compound  space group  case  method  avg. 1NN radial relaxation around the defect (+ outward, − inward) [Å]  maximum atomic displacement in the host lattice [Å]
Sr3Ga3N5  P-1  neutral N vacancy (site 2 of 5), 44-atom cell  hybrid DFT (HSE06)  -0.019  0.165
Ta<sub>2</sub>WN<sub>3</sub>  No. 187  point defect V<sub>N</sub><sup>×</sup> (next to 6 Ta), supercell size: 24 atoms  DFT (r2SCAN)  -0.005  0.035
Y<sub>2</sub>Ir<sub>4</sub>GaGe<sub>3</sub>  No. 115  point defect V<sub>Ir</sub><sup>×</sup> (site 3 of 3), supercell size: 30 atoms  DFT (r2SCAN)  -0.151  0.252
NaFeAlH<sub>6</sub>  No. 149  point defect V<sub>Fe</sub><sup>×</sup>, supercell size: 72 atoms  DFT (r2SCAN)  0.405  1.142
MgRuCoGe  F-43m  neutral Ge-on-Ru antisite, 32-atom cell  DFT (r2SCAN)  0.095  0.150
MoPt<sub>2</sub>Ge<sub>3</sub>  No. 26  point defect V<sub>Pt</sub><sup>×</sup> (10-fold site), supercell size: 24 atoms  DFT (r2SCAN)  -0.052  0.143
Mg<sub>4</sub>PdAg<sub>2</sub>Sn  No. 166  point defect V<sub>Mg</sub><sup>×</sup> (14-fold site), supercell size: 32 atoms  DFT (r2SCAN)  -0.201  2.531
Hf<sub>2</sub>NiSi<sub>2</sub>  No. 12  point defect V<sub>Hf</sub><sup>×</sup> (8-fold site), supercell size: 30 atoms  DFT (r2SCAN)  -0.015  0.081